DFT results

Q: What does binary-encounter-Bethe (BEB) theory on Hartree-Fock orbitals with an ωB97M-V threshold give for gaseous GeMeI2 (name: diiodo(methyl)germanium) (remark: not checked against measurements)?
A: The total electron-impact ionization cross section at 70 eV is 16.5 Å², the total electron-impact ionization cross section at 100 eV is 15.1 Å², the total electron-impact ionization cross section at 200 eV is 11.0 Å², the total electron-impact ionization cross section at 500 eV is 6.07 Å² and the total electron-impact ionization cross section at 1000 eV is 3.58 Å².

Q: What does binary-encounter-Bethe (BEB) theory on Hartree-Fock orbitals with an ωB97M-V threshold give for gaseous SbMe2(NCO) (name: (isocyanato)dimethylantimony) (remark: not checked against measurements)?
A: The total electron-impact ionization cross section at 70 eV is 13.8 Å², the total electron-impact ionization cross section at 100 eV is 13.5 Å², the total electron-impact ionization cross section at 200 eV is 10.8 Å², the total electron-impact ionization cross section at 500 eV is 6.33 Å² and the total electron-impact ionization cross section at 1000 eV is 3.85 Å².

Task: estimate the binary-encounter-Bethe (BEB) theory on Hartree-Fock orbitals with an ωB97M-V threshold result for gaseous TiF2(NH2) (name: amidodifluorotitanium) (remark: not checked against measurements; Hartree-Fock's electronic state may differ from DFT's).
Answer: total electron-impact ionization cross section at 70 eV 7.15 Å², total electron-impact ionization cross section at 100 eV 7.45 Å², total electron-impact ionization cross section at 200 eV 6.58 Å², total electron-impact ionization cross section at 500 eV 4.24 Å² and total electron-impact ionization cross section at 1000 eV 2.67 Å²

Q: What does binary-encounter-Bethe (BEB) theory on Hartree-Fock orbitals with an ωB97M-V threshold give for gaseous HfClBr (name: bromochlorohafnium) (remark: not checked against measurements; Hartree-Fock's electronic state may differ from DFT's; spin-contaminated)?
A: The total electron-impact ionization cross section at 70 eV is 11.8 Å², the total electron-impact ionization cross section at 100 eV is 11.1 Å², the total electron-impact ionization cross section at 200 eV is 8.38 Å², the total electron-impact ionization cross section at 500 eV is 4.75 Å² and the total electron-impact ionization cross section at 1000 eV is 2.84 Å².

Task: estimate the binary-encounter-Bethe (BEB) theory on Hartree-Fock orbitals with an ωB97M-V threshold result for gaseous MoMeF2 (name: difluoro(methyl)molybdenum) (remark: not checked against measurements; Hartree-Fock's electronic state may differ from DFT's).
Answer: total electron-impact ionization cross section at 70 eV 8.79 Å², total electron-impact ionization cross section at 100 eV 8.99 Å², total electron-impact ionization cross section at 200 eV 7.72 Å², total electron-impact ionization cross section at 500 eV 4.85 Å² and total electron-impact ionization cross section at 1000 eV 3.03 Å²

Q: What does binary-encounter-Bethe (BEB) theory on Hartree-Fock orbitals with an ωB97M-V threshold give for gaseous Co(CO)(NO)(PF3) (name: carbonyl(nitrosyl)(trifluorophosphine)cobalt) (remark: not checked against measurements; its ionization threshold is unsure; Hartree-Fock's electronic state may differ from DFT's; spin-contaminated)?
A: The total electron-impact ionization cross section at 70 eV is 11.6 Å², the total electron-impact ionization cross section at 100 eV is 12.5 Å², the total electron-impact ionization cross section at 200 eV is 11.6 Å², the total electron-impact ionization cross section at 500 eV is 7.79 Å² and the total electron-impact ionization cross section at 1000 eV is 5.00 Å².

Task: estimate the binary-encounter-Bethe (BEB) theory on Hartree-Fock orbitals with an ωB97M-V threshold result for gaseous Pd(CO) (name: carbonylpalladium) (remark: not checked against measurements; Hartree-Fock's electronic state may differ from DFT's).
Answer: total electron-impact ionization cross section at 70 eV 8.74 Å², total electron-impact ionization cross section at 100 eV 8.80 Å², total electron-impact ionization cross section at 200 eV 7.47 Å², total electron-impact ionization cross section at 500 eV 4.67 Å² and total electron-impact ionization cross section at 1000 eV 2.90 Å²

Q: What does binary-encounter-Bethe (BEB) theory on Hartree-Fock orbitals with an ωB97M-V threshold give for gaseous AlCl(NH2)2 (name: diamidochloroaluminium) (remark: not checked against measurements)?
A: The total electron-impact ionization cross section at 70 eV is 10.8 Å², the total electron-impact ionization cross section at 100 eV is 10.5 Å², the total electron-impact ionization cross section at 200 eV is 8.22 Å², the total electron-impact ionization cross section at 500 eV is 4.78 Å² and the total electron-impact ionization cross section at 1000 eV is 2.88 Å².

Task: estimate the binary-encounter-Bethe (BEB) theory on Hartree-Fock orbitals with an ωB97M-V threshold result for gaseous CrCl (name: chromium monochloride) (remark: not checked against measurements; Hartree-Fock's electronic state may differ from DFT's).
Answer: total electron-impact ionization cross section at 70 eV 7.10 Å², total electron-impact ionization cross section at 100 eV 6.80 Å², total electron-impact ionization cross section at 200 eV 5.39 Å², total electron-impact ionization cross section at 500 eV 3.22 Å² and total electron-impact ionization cross section at 1000 eV 1.98 Å²

Task: estimate the binary-encounter-Bethe (BEB) theory on Hartree-Fock orbitals with an ωB97M-V threshold result for gaseous B(OH) (name: hydroxoboron) (remark: not checked against measurements).
Answer: total electron-impact ionization cross section at 70 eV 3.62 Å², total electron-impact ionization cross section at 100 eV 3.56 Å², total electron-impact ionization cross section at 200 eV 2.89 Å², total electron-impact ionization cross section at 500 eV 1.74 Å² and total electron-impact ionization cross section at 1000 eV 1.07 Å²

Task: estimate the binary-encounter-Bethe (BEB) theory on Hartree-Fock orbitals with an ωB97M-V threshold result for gaseous AlCl(SMe) (name: chloro(methanethiolato)aluminium) (remark: not checked against measurements).
Answer: total electron-impact ionization cross section at 70 eV 12.8 Å², total electron-impact ionization cross section at 100 eV 12.0 Å², total electron-impact ionization cross section at 200 eV 9.02 Å², total electron-impact ionization cross section at 500 eV 5.07 Å² and total electron-impact ionization cross section at 1000 eV 3.01 Å²

Task: estimate the binary-encounter-Bethe (BEB) theory on Hartree-Fock orbitals with an ωB97M-V threshold result for gaseous Mg(OH)(OiPr) (name: hydroxo(isopropoxo)magnesium) (remark: not checked against measurements).
Answer: total electron-impact ionization cross section at 70 eV 14.2 Å², total electron-impact ionization cross section at 100 eV 14.0 Å², total electron-impact ionization cross section at 200 eV 11.3 Å², total electron-impact ionization cross section at 500 eV 6.72 Å² and total electron-impact ionization cross section at 1000 eV 4.09 Å²

Q: What does binary-encounter-Bethe (BEB) theory on Hartree-Fock orbitals with an ωB97M-V threshold give for gaseous AlH2Ph (name: dihydrido(phenyl)aluminium) (remark: not checked against measurements)?
A: The total electron-impact ionization cross section at 70 eV is 16.3 Å², the total electron-impact ionization cross section at 100 eV is 15.6 Å², the total electron-impact ionization cross section at 200 eV is 12.1 Å², the total electron-impact ionization cross section at 500 eV is 6.96 Å² and the total electron-impact ionization cross section at 1000 eV is 4.19 Å².

Q: What does binary-encounter-Bethe (BEB) theory on Hartree-Fock orbitals with an ωB97M-V threshold give for gaseous ZnI2 (name: zinc diiodide) (remark: not checked against measurements)?
A: The total electron-impact ionization cross section at 70 eV is 12.8 Å², the total electron-impact ionization cross section at 100 eV is 11.8 Å², the total electron-impact ionization cross section at 200 eV is 8.89 Å², the total electron-impact ionization cross section at 500 eV is 5.19 Å² and the total electron-impact ionization cross section at 1000 eV is 3.19 Å².

Q: What does binary-encounter-Bethe (BEB) theory on Hartree-Fock orbitals with an ωB97M-V threshold give for gaseous AlCl2(OPh) (name: dichloro(phenoxo)aluminium) (remark: not checked against measurements)?
A: The total electron-impact ionization cross section at 70 eV is 21.4 Å², the total electron-impact ionization cross section at 100 eV is 20.9 Å², the total electron-impact ionization cross section at 200 eV is 16.6 Å², the total electron-impact ionization cross section at 500 eV is 9.74 Å² and the total electron-impact ionization cross section at 1000 eV is 5.90 Å².

Task: estimate the binary-encounter-Bethe (BEB) theory on Hartree-Fock orbitals with an ωB97M-V threshold result for gaseous MoCl2 (name: molybdenum dichloride) (remark: not checked against measurements; Hartree-Fock's electronic state may differ from DFT's).
Answer: total electron-impact ionization cross section at 70 eV 11.1 Å², total electron-impact ionization cross section at 100 eV 10.7 Å², total electron-impact ionization cross section at 200 eV 8.35 Å², total electron-impact ionization cross section at 500 eV 4.86 Å² and total electron-impact ionization cross section at 1000 eV 2.93 Å²

Q: What does binary-encounter-Bethe (BEB) theory on Hartree-Fock orbitals with an ωB97M-V threshold give for gaseous ZnCl(hmds) (name: (bis(trimethylsilyl)amido)chlorozinc) (remark: not checked against measurements)?
A: The total electron-impact ionization cross section at 70 eV is 30.2 Å², the total electron-impact ionization cross section at 100 eV is 29.4 Å², the total electron-impact ionization cross section at 200 eV is 23.4 Å², the total electron-impact ionization cross section at 500 eV is 13.8 Å² and the total electron-impact ionization cross section at 1000 eV is 8.46 Å².

Q: What does binary-encounter-Bethe (BEB) theory on Hartree-Fock orbitals with an ωB97M-V threshold give for gaseous GeH(SiH3) (name: hydrido(silyl)germanium) (remark: not checked against measurements)?
A: The total electron-impact ionization cross section at 70 eV is 8.98 Å², the total electron-impact ionization cross section at 100 eV is 8.14 Å², the total electron-impact ionization cross section at 200 eV is 5.83 Å², the total electron-impact ionization cross section at 500 eV is 3.16 Å² and the total electron-impact ionization cross section at 1000 eV is 1.85 Å².

Q: What does binary-encounter-Bethe (BEB) theory on Hartree-Fock orbitals with an ωB97M-V threshold give for gaseous AlF(OH) (name: fluoro(hydroxo)aluminium) (remark: not checked against measurements)?
A: The total electron-impact ionization cross section at 70 eV is 5.20 Å², the total electron-impact ionization cross section at 100 eV is 5.25 Å², the total electron-impact ionization cross section at 200 eV is 4.43 Å², the total electron-impact ionization cross section at 500 eV is 2.75 Å² and the total electron-impact ionization cross section at 1000 eV is 1.71 Å².

Q: What does binary-encounter-Bethe (BEB) theory on Hartree-Fock orbitals with an ωB97M-V threshold give for gaseous GaCl(NEt2) (name: chloro(diethylamido)gallium) (remark: not checked against measurements)?
A: The total electron-impact ionization cross section at 70 eV is 18.5 Å², the total electron-impact ionization cross section at 100 eV is 18.1 Å², the total electron-impact ionization cross section at 200 eV is 14.5 Å², the total electron-impact ionization cross section at 500 eV is 8.66 Å² and the total electron-impact ionization cross section at 1000 eV is 5.33 Å².

Task: estimate the binary-encounter-Bethe (BEB) theory on Hartree-Fock orbitals with an ωB97M-V threshold result for gaseous CF2=CFCH=CH2 (name: 1,1,2-trifluoro-1,3-butadiene) (remark: not checked against measurements).
Answer: total electron-impact ionization cross section at 70 eV 9.71 Å², total electron-impact ionization cross section at 100 eV 10.1 Å², total electron-impact ionization cross section at 200 eV 8.78 Å², total electron-impact ionization cross section at 500 eV 5.57 Å² and total electron-impact ionization cross section at 1000 eV 3.49 Å²

Q: What does binary-encounter-Bethe (BEB) theory on Hartree-Fock orbitals with an ωB97M-V threshold give for gaseous GeMe2(OMe)2 (name: dimethoxydimethylgermane) (remark: not checked against measurements)?
A: The total electron-impact ionization cross section at 70 eV is 17.0 Å², the total electron-impact ionization cross section at 100 eV is 16.9 Å², the total electron-impact ionization cross section at 200 eV is 13.7 Å², the total electron-impact ionization cross section at 500 eV is 8.12 Å² and the total electron-impact ionization cross section at 1000 eV is 4.95 Å².

Task: estimate the binary-encounter-Bethe (BEB) theory on Hartree-Fock orbitals with an ωB97M-V threshold result for gaseous MnBr(CO)4 (name: bromotetracarbonylmanganese) (remark: not checked against measurements; its ionization threshold is unsure; Hartree-Fock's electronic state may differ from DFT's).
Answer: total electron-impact ionization cross section at 70 eV 16.0 Å², total electron-impact ionization cross section at 100 eV 16.4 Å², total electron-impact ionization cross section at 200 eV 14.1 Å², total electron-impact ionization cross section at 500 eV 8.86 Å² and total electron-impact ionization cross section at 1000 eV 5.54 Å²

Task: estimate the binary-encounter-Bethe (BEB) theory on Hartree-Fock orbitals with an ωB97M-V threshold result for gaseous RuCl2(OH) (name: dichloro(hydroxo)ruthenium) (remark: not checked against measurements; Hartree-Fock's electronic state may differ from DFT's; a ground state's spin is unsure).
Answer: total electron-impact ionization cross section at 70 eV 11.8 Å², total electron-impact ionization cross section at 100 eV 11.7 Å², total electron-impact ionization cross section at 200 eV 9.53 Å², total electron-impact ionization cross section at 500 eV 5.73 Å² and total electron-impact ionization cross section at 1000 eV 3.51 Å²